[r²SCAN+rVV10] tetragonal Ga₂SbAs (I4̄2d), (001) facet, top layer a half-occupied layer of Ga, then SbAs: outward displacement of the outermost Ga atoms relative to the slab centre = -1.21 Å
[r²SCAN] Mg2B (R3m), (0001) surface, ending in Mg over Mg and 2 B: outward displacement of the outermost Mg atoms relative to the slab centre = 0.07 Å
[r²SCAN] γ′-Ni₃Al, (110) facet, top layer a half-occupied layer of Ni, then NiAl: outward displacement of the outermost Ni atoms relative to the slab centre = -0.20 Å
[r²SCAN] Sr3Au2 (R-3), (11-26) surface, ending in Sr2Au over Sr: outward displacement of the outermost Au atoms relative to the slab centre = -0.35 Å
[r²SCAN] delafossite CuRhO₂, (011̄5) facet, top layer a half-occupied layer of RhO₂, then Cu: outward displacement of the outermost O atoms relative to the slab centre = -0.08 Å, outward displacement of the outermost Rh atoms relative to the slab centre = -0.09 Å
[r²SCAN] orthorhombic Y₄Mg₂C (Cmmm), (110) facet, top layer a half-occupied layer of Y, then Mg: outward displacement of the outermost Y atoms relative to the slab centre = -0.22 Å
[r²SCAN] orthorhombic ScCoSi₂ (Cmcm), (021) facet, top layer Sc, then Si: outward displacement of the outermost Sc atoms relative to the slab centre = -0.06 Å
[r²SCAN] V3S4 (P63/m), (0001) surface, ending in V3S4 over V3S4: outward displacement of the outermost V atoms relative to the slab centre = -0.40 Å
[r²SCAN+rVV10] Ba5CaTe6 (C2/m), (10-1) surface, ending in Te over Ba5CaTe4: outward displacement of the outermost Te atoms relative to the slab centre = -0.06 Å
[r²SCAN] Cs2U2O7 (C2/m), (010) surface, ending in Cs2U2O7 over Cs2U2O7: outward displacement of the outermost Cs atoms relative to the slab centre = -0.20 Å, outward displacement of the outermost U atoms relative to the slab centre = -0.08 Å
[r²SCAN] 6-MnP₄ (P1̄), (010) facet, top layer a half-occupied layer of P, then P: outward displacement of the outermost P atoms relative to the slab centre = -0.28 Å
[r²SCAN+rVV10] monoclinic Ni₂PtS₆ (C2/m), (201̄) facet, top layer 3 S, then Ni₂Pt: outward displacement of the outermost S atoms relative to the slab centre = 0.02 Å
[r²SCAN] tetragonal YZr₄N₄ (I4/m), (110) facet, top layer a half-occupied layer of Y, then ZrN: outward displacement of the outermost Y atoms relative to the slab centre = 0.04 Å
[r²SCAN] tetragonal TiAu (P4/mmm), (100) facet, top layer a half-occupied layer of Au, then Ti: outward displacement of the outermost Au atoms relative to the slab centre = -0.01 Å
[r²SCAN] monoclinic RhRuS₄ (P2₁/c), (010) facet, top layer 2 S, then RhRu: outward displacement of the outermost S atoms relative to the slab centre = -0.02 Å
[r²SCAN] rhombohedral Y₆SbO₁₂ (R3̄), (213̄4) facet, top layer YO₃, then Y₄SbO₆: outward displacement of the outermost Y atoms relative to the slab centre = -0.17 Å
[r²SCAN] TmCuSi (P63/mmc), (10-10) surface, ending in CuSi over 2 Tm: outward displacement of the outermost Cu atoms relative to the slab centre = -0.09 Å, outward displacement of the outermost Si atoms relative to the slab centre = -0.07 Å
[r²SCAN] hexagonal Tl₃PO₄ (P6₃), (134̄0) facet, top layer a half-occupied layer of Tl₂O₂, then 2 Tl, PO, 2 O, a half-occupied layer of Tl₂O₂ and 2 Tl: outward displacement of the outermost O atoms relative to the slab centre = -0.11 Å, outward displacement of the outermost Tl atoms relative to the slab centre = -0.07 Å
[r²SCAN] cubic Sr₂Rh (Fm3̄m), (100) facet, top layer a half-occupied layer of Rh, then 2 Sr: outward displacement of the outermost Rh atoms relative to the slab centre = -0.71 Å
[r²SCAN] monoclinic Ge(TeO₃)₂ (P2₁/c), (011) facet, top layer O, then Te and O: outward displacement of the outermost O atoms relative to the slab centre = -1.74 Å
[r²SCAN] KPO3NH3 (P21/c), (010) surface, ending in 3 O over PH3: outward displacement of the outermost O atoms relative to the slab centre = -0.23 Å
[r²SCAN] trigonal SrRh₂O₆ (P3̄1m), (101̄0) facet, top layer a half-occupied layer of SrO₂, then Rh: outward displacement of the outermost Sr atoms relative to the slab centre = -0.48 Å, outward displacement of the outermost O atoms relative to the slab centre = -0.08 Å
[r²SCAN] trigonal BaPt₂O₆ (P3̄1m), (101̄1) facet, top layer 2 O, then Pt: outward displacement of the outermost O atoms relative to the slab centre = -0.04 Å
[r²SCAN] BaBi6O4(PO4)4 (P-1), (010) surface, ending in half a plane of O over half a plane of O, P, half a plane of O and O: outward displacement of the outermost O atoms relative to the slab centre = -0.37 Å
[r²SCAN] monoclinic AgO, (001) facet, top layer O, then 2 Ag: outward displacement of the outermost O atoms relative to the slab centre = -0.43 Å
[r²SCAN+rVV10] orthorhombic In₂Te₂S (Imm2), (130) facet, top layer In, then Te: outward displacement of the outermost In atoms relative to the slab centre = -1.98 Å
[r²SCAN] tetragonal Heusler Rh₂FeSb, (001) facet, top layer a half-occupied layer of FeSb, then 2 Rh: outward displacement of the outermost Fe atoms relative to the slab centre = -0.40 Å, outward displacement of the outermost Sb atoms relative to the slab centre = -0.18 Å
[r²SCAN+rVV10] hexagonal Cs₆K₃AlSb₄ (P6₃/mmc), (101̄2) facet, top layer a half-occupied layer of Cs, then Sb, 2 K, Cs, 2 Cs, K, Al, 2 Cs, 2 Sb and 2 Sb: outward displacement of the outermost Cs atoms relative to the slab centre = 0.05 Å
[r²SCAN] trigonal CaRu₂O₆ (P3̄1m), (101̄1) facet, top layer a half-occupied layer of Ca, then O: outward displacement of the outermost Ca atoms relative to the slab centre = -0.84 Å
[r²SCAN] orthorhombic YCuS₂ (P2₁2₁2₁), (011) facet, top layer Cu, then S: outward displacement of the outermost Cu atoms relative to the slab centre = -1.35 Å
[r²SCAN] antiperovskite Ti₃AlN, (110) facet, top layer a half-occupied layer of Ti, then TiAlN: outward displacement of the outermost Ti atoms relative to the slab centre = -0.34 Å
[r²SCAN] orthorhombic Cr₃GeC (Cmcm), (010) facet, top layer Ge, then 2 Cr: outward displacement of the outermost Ge atoms relative to the slab centre = -0.20 Å